Simulation summary

Formula, System, Theory, Remark, Result
bare Cu(111), "bis(ethylcyclopentadienyl)ruthenium adsorbed on a full inhibitor layer of imidazole (bound by imidazole → C3H3N2* + ½ H2; 6.1 per nm²), 1.48 nm² cell", rev-vdW-DF2//r²SCAN+rVV10, not checked against measurements, energy change on adsorption of the intact molecule (negative if bound) -0.59 eV
bare NiAl(110), "reaction MoOCl4 → MoOCl3* + Cl*, 0.92 nm² cell", rev-vdW-DF2//r²SCAN+rVV10, not checked against measurements, "reaction energy to the adsorbed products, relative to the separated reactants -3.03 eV"
bare TiN(100) slab, "reaction Ru(EtCp)2 → C14H17Ru* + H* (by C-H scission, on the surface's metal atoms; Ru(EtCp)2 = bis(ethylcyclopentadienyl)ruthenium) at a full inhibitor layer of phenylphosphonic acid (bound by PhPO3H2 → PC6H6O3* + ½ H2; 4.5 per nm²), 1.78 nm² supercell, gas pressure 10 Pa", transition-state theory on r²SCAN+rVV10, "not checked against measurements; from a constrained structure, not a true saddle; with estimated vibrations", log10 of the reactive sticking probability at 250 °C -32.3
amorphous InGaZnO4 surface with an OH density of 6.9 nm⁻², "reaction RuCp2 → Ru(C5H5)* + C5H5* (RuCp2 = bis(cyclopentadienyl)ruthenium), surface cell area 1.16 nm²", HSE06-D3(BJ)//r²SCAN+rVV10, r2SCAN+rVV10 missed its lab check on barriers; one patch of a glass that a learned potential made; other bonds change too; the saddle may be that of another motion; the slab has a lower form, barrier height measured from the adsorbed state 2.69 eV; TS energy relative to separated reactants 1.59 eV
clean Mo(110), "inhibitor layer of (dimethylamino)dimethyl(3,3,3-trifluoropropyl)silane (bound by SiMe2(C2H4CF3)(NMe2) → SiC7H15NF3* + ½ H2), surface cell area 1.54 nm²", r²SCAN+rVV10, this method missed its lab check on layers' densities and losses, mean reaction energy of the molecules added between 0 and 0.7 per nm² -1.74 eV
hydroxylated monoclinic HfO2(-111) slab with a terminal OH density of 2.3 nm⁻² and a bridging OH density of 2.3 nm⁻², "reaction O-H* + Ru(dmbd)(CO)3 → O-Ru(CO)3(dmbd·H)* (Ru(dmbd)(CO)3 = tricarbonyl(2,3-dimethylbutadiene)ruthenium), 1.31 nm² supercell, gas pressure 10 Pa", transition-state theory on rev-vdW-DF2//r²SCAN+rVV10, this method missed its lab check on sticking probabilities; a lower path may exist; with estimated vibrations, base-10 logarithm of the unimolecular rate constant from the adsorbed state in s⁻¹ at 250 °C -4.6
amorphous Al2O3 with 7.2 F per nm², "reaction F* + HfCl4 → Cl* + HfFCl3 at a full inhibitor layer of (dimethylamino)trimethylsilane (bound by SiMe3(NMe2) → SiMe3(NMe2)*; 0.9 per nm²), 1.11 nm² cell, gas at 10 Pa", transition-state theory on ωB97M-V//r²SCAN+rVV10, not checked against measurements; one patch of a glass that a learned potential made; the slab has a lower form; with estimated vibrations, "Arrhenius desorption energy E_des of the gaseous product, T = 250 °C 1.40 eV; log10 k_des (k_des in s⁻¹) for the gaseous product at 250 °C 4.2"
"Si(100)-(2×1), with one H on each dimer atom, carrying the product of Ru(PhEt)(Et-chd) → Ru(PhEt)* + Et-chd", "reaction RuH(PhEt)* + H2 → RuH(H2)* + PhEt, 1.18 nm² supercell, gas pressure 10 Pa", transition-state theory on optB88-vdW//r²SCAN+rVV10, not checked against measurements; a lower path may exist; the precursor's own reaction is doubtful; the products lie above the transition state, "Ea(from adsorbed state, 250 °C) in the Arrhenius rate law 1.18 eV; base-10 logarithm of the unimolecular rate constant from the adsorbed state in s⁻¹ at 250 °C 0.7; log10 of the reactive sticking probability at 250 °C -13.7"
clean Ru(0001), "reaction [C9H15N2]* + HfCl4 → Cl* + [C9H15N2]HfCl3* at a full inhibitor layer of 1,3-diisopropylimidazol-2-ylidene (bound by IiPr → C9H15N2* + ½ H2; 1.9 per nm²), surface cell area 1.57 nm²", rev-vdW-DF2//r²SCAN+rVV10, not checked against measurements, "TS energy relative to separated reactants 1.66 eV; barrier height measured from the adsorbed state 2.08 eV; reaction energy to the adsorbed products, relative to the separated reactants 0.10 eV"
"amorphous MoO3 slab with a surface OH density of 4.1 per nm², modeling the native oxide on molybdenum", "reaction [C6H6N]* + Ru(EtCp)2 → EtCp* + [C6H6N]Ru(EtCp) (Ru(EtCp)2 = bis(ethylcyclopentadienyl)ruthenium) at a full inhibitor layer of aniline (bound by aniline + OH* → C6H6N* + H2O; 2.7 per nm²), 1.46 nm² supercell, gas pressure 10 Pa", transition-state theory on rev-vdW-DF2//r²SCAN+rVV10, "not checked against measurements; a structure isn't fully relaxed; from a constrained structure, not a true saddle; one patch of a glass that a learned potential made; the product can fall back, so it assumes a further step that takes 1 s; with estimated vibrations", "log10 of the site-normalised net rate (s⁻¹) at 150 °C, parallel reactions not considered -26.6; log10 of the site-normalised net rate (s⁻¹) at 250 °C, parallel reactions not considered -21.2; log10 of the site-normalised net rate (s⁻¹) at 350 °C, parallel reactions not considered -17.3"
W(110) with a (2×1) array of threefold-coordinated O adatoms at a coverage of 0.5 ML, "reaction Hf(NMe2)4 → C8H23HfN4* + H* (by C-H scission, on the surface's metal atoms; Hf(NMe2)4 = tetrakis(dimethylamido)hafnium) at a full inhibitor layer of butanethiol (bound by BuSH → C4H9S* + ½ H2; 5.3 per nm²), less one molecule per cell,, 1.70 nm² supercell, gas pressure 10 Pa", transition-state theory on r²SCAN+rVV10, not checked against measurements; the reference layer relaxed to a lower form; with estimated vibrations, "Ea(from adsorbed state, 250 °C) in the Arrhenius rate law 1.94 eV; log10 of the pre-exponential factor for the reaction from the adsorbed state in s⁻¹ at 250 °C 8.1; base-10 logarithm of the unimolecular rate constant from the adsorbed state in s⁻¹ at 250 °C -10.5; log10 of the reactive sticking probability at 250 °C -24.4"
bare c-TaN(100) (distorted), "reaction Hf(NEtMe)4 → Hf(NEtMe)3* + NEtMe* (Hf(NEtMe)4 = tetrakis(ethylmethylamido)hafnium), 1.54 nm² supercell, gas pressure 10 Pa", transition-state theory on optB88-vdW//r²SCAN+rVV10, "r2SCAN+rVV10 missed its lab check on sticking probabilities; a structure isn't fully relaxed; an approximate top, which may be no true saddle; its electronic state is in doubt; the ideal slab's distortion is peculiar to this cell", "log10 of the site-normalised net rate (s⁻¹) at 150 °C, parallel reactions not considered 4.1; log10 of the site-normalised net rate (s⁻¹) at 250 °C, parallel reactions not considered 3.9; log10 of the site-normalised net rate (s⁻¹) at 350 °C, parallel reactions not considered 3.7; log10 of the site-normalised net rate (s⁻¹) at 450 °C, parallel reactions not considered 3.4"
"Co native oxide surface model: wurtzite CoO(0001), 5.7 OH/nm², all bridging", "reaction C6H11* + H2O → C6H12O + H* at a full inhibitor layer of 3-hexyne (bound by hexyne + H* → C6H11*; 2.8 per nm²), surface cell area 1.40 nm²", rev-vdW-DF2//r²SCAN+rVV10, r2SCAN+rVV10 missed its lab check on layers' densities and losses; a higher saddle may lie on the way; a lower path may exist; this method nearly closes the oxide's gap, TS energy relative to separated reactants 1.21 eV
"β-Si3N4(0001) with 6.0 OH and 6.0 NH per nm², carrying the product of O-H* + Ru(EtCp)(dmpd) → O-Ru(EtCp)* + Hdmpd", "reaction Ru(EtCp)* + H2 → RuH* + EtCpH, surface cell area 1.50 nm²", r²SCAN+rVV10, a structure isn't fully relaxed; the reference surface relaxed to a lower form; the slab has a lower form, interatomic distance across the newly formed Ru–H bond in the relaxed product 1.55 Å
amorphous SiO2 surface with an OH density of 4.1 nm⁻², "reaction C2H6ClSi* + H2 → C2H7ClSi + H* at a full inhibitor layer of dichlorodimethylsilane (bound by SiMe2Cl2 + H* → SiC2H6Cl* + HCl; 2.8 per nm²), 1.45 nm² supercell, gas pressure 10 Pa", transition-state theory on ωB97M-V//r²SCAN+rVV10, r2SCAN+rVV10 missed its lab check on layers' densities and losses; one patch of a glass that a learned potential made; the slab has a lower form, "Ea(from adsorbed state, 250 °C) in the Arrhenius rate law 2.68 eV; base-10 logarithm of the unimolecular rate constant from the adsorbed state in s⁻¹ at 250 °C -15.9; log10 kr (reverse reaction, kr in s⁻¹) at 250 °C -3.7; log10 k_des (k_des in s⁻¹) for the gaseous product at 250 °C 13.0; log10 of the reactive sticking probability at 250 °C -28.6"
(0001)-oriented wurtzite ZnO with a hydroxyl-terminated surface carrying 5.6 bridged OH groups/nm², "reaction MoF6 → MoF5* + F*, surface cell area 1.08 nm²", HSE06-D3(BJ)//r²SCAN+rVV10, not checked against measurements; other bonds change too; the polar slab has an unscreened field, "reaction energy to the adsorbed products, relative to the separated reactants -3.72 eV"
H/Ge(100)-(2×1) at one H per dimer atom, "reaction Ge-H* + Hf(NMe2)4 → Ge-Hf(NMe2)3* + HNMe2 (Hf(NMe2)4 = tetrakis(dimethylamido)hafnium), surface cell area 1.28 nm²", r²SCAN+rVV10, -, dTS(H–N) of the bond formed in the reaction 1.46 Å; dTS(Hf–Ge) of the bond formed in the reaction 4.39 Å; Ge–H separation at the saddle point for the bond that breaks 1.74 Å; Hf–N separation at the saddle point for the bond that breaks 2.13 Å; lower limit on the imaginary-mode wavenumber at the TS 738 1/cm; zero-point energy correction to the transition-state energy relative to the separated reactants 0.02 eV